Simulation summary

GGA-PBEsol run on BaFCl (space group P4/nmm) (remark: without LO-TO splitting) finished: top zone-centre optical mode = 283 1/cm
LDA run on SiTe₃S (space group Cm) finished: E_f = 0.05 eV per atom
GW (G₀W₀@LDA) run on hafnium zirconium selenide HfZrSe₄ (space group P4̄m2) finished: calculated energy gap = 0.50 eV
optB88-vdW run on strontium lead tin oxide Sr₂PbSnO₆ (space group C2/m), biaxially strained by +3% in the (001) plane finished: cell volume per atom = 15.3 A^3/atom
LDA run on tungsten molybdenum nitride WMoN₂ (space group P6₃/mmc), uniaxially strained by +2% along [11̄00] (remark: doubtful) finished: E_strained − E_unstrained = 6.199 meV/atom
MACE-MPA-0 (machine-learned potential) run on hafnium nitride HfN (space group P6₃/mmc), uniaxially strained by +2.4% along [0001] finished: E_strained − E_unstrained = 9.114 meV/atom, uniaxial stress (+ tensile, − compressive) = 10.28 GPa
GLLB-SC run on gallium aluminum oxide GaAlO₃ (space group Cm), uniaxially strained by +4.5% along [100] (remark: doubtful) finished: directionally averaged hole effective mass (harmonic mean) = 1.462 m_0
GGA-PBEsol run on Ca2MnZnO6 (space group P4/mmm) finished: crystallographic density Dx = 4.564 g/cc, average nearest-neighbour interatomic distance = 1.993 Å, lattice constant a = 3.727 Å, lattice parameter c = 7.764 Å, mean distance between the zinc site and the 6 closest atoms = 1.936 Å
r²SCAN run on scandium indium nitride Sc₂InN₃ (space group Immm) finished: min. optical phonon freq. at Γ (imag. as negative) = 141.1 1/cm, mean electronic dielectric constant ε∞ = 8.393, long-wavelength index of refraction (isotropic average) = 2.897
GGA-PBE run on zirconium titanium nitride ZrTiN₂ (space group P4/mmm), biaxially strained by -0.8% in the (001) plane finished: cell volume per atom = 10.9 A^3/atom
PBE+U run on chromium iron fluoride Cr₂FeF₉ (space group Cmcm) finished: E_f = -2.92 eV per atom
LDA run on MnFeSe2 (space group P-4m2), -1.2% biaxial strain in the (001) plane finished: calculated energy gap = 0.00 eV